Calculated properties

compound, system, functional, remark, electronic contribution to the reaction energy [eV], "Gibbs reaction energy at 200 °C, all gases at 1 bar each [eV]", "Gibbs reaction energy at 300 °C, all gases at 1 bar each [eV]", "Gibbs reaction energy at 400 °C, all gases at 1 bar each [eV]"
reaction MoOF4(g) + 2 H2O(g) → Mo(s) + 3/2 O2(g) + 4 HF(g), -, RPBE//rev-vdW-DF2, "this method missed its lab check, putting depositions too far uphill", 8.35, 6.62, 6.29, 5.96
reaction Ru(acac)3(g) + 3/2 Al(CH3)3(g) → Ru(s) + 3/2 Al(acac)(CH3)2(g) + 15/4 C2H4(g) + 3/2 CO2(g), acac: acetylacetonate, r2SCAN+rVV10//rev-vdW-DF2, "this method missed its lab check, putting depositions too far uphill", -0.83, -4.02, -4.63, -5.23
the reaction Ir(EtCp)(cod)(g) + 81/2 O3(g) → Ir(s) + 15 CO2(g) + 81/2 O2(g) + 21/2 H2O(g), "cod: 1,5-cyclooctadiene", optB88-vdW//rev-vdW-DF2, "this method missed its lab check, putting depositions too far uphill", -139.12, -155.71, -159.31, -162.82
reaction Rh(CH2CHCH2)3(g) + 18 N2O(g) → Rh(s) + 9 CO2(g) + 15/2 H2(g) + 18 N2(g), -, rev-vdW-DF2, "this method missed its lab check, putting depositions too far uphill", -41.22, -53.42, -55.53, -57.69